Calculated properties

Formula  Symmetry  Method  Result
La5PtAg4  P4/mmm  r²SCAN  stiffness matrix element C11 83.1 GPa; stiffness matrix element C12 47.0 GPa; stiffness matrix element C13 49.6 GPa; stiffness matrix element C33 78.0 GPa; stiffness matrix element C44 13.9 GPa; stiffness matrix element C66 19.4 GPa
Zr2NiRh  P21/m  r²SCAN  stiffness matrix element C46 -3.1 GPa
Al₃Hf₂  P4/m  r²SCAN  stiffness matrix element C11 212 GPa; stiffness matrix element C12 66.0 GPa; stiffness matrix element C13 72.9 GPa; stiffness matrix element C33 183 GPa; stiffness matrix element C44 110 GPa; stiffness matrix element C66 71.7 GPa
Ag₂CdO₄Si  I-4  r²SCAN  stiffness matrix element C11 162 GPa; stiffness matrix element C12 107 GPa; stiffness matrix element C13 73.9 GPa; stiffness matrix element C33 116 GPa; stiffness matrix element C44 15.4 GPa; stiffness matrix element C66 7.1 GPa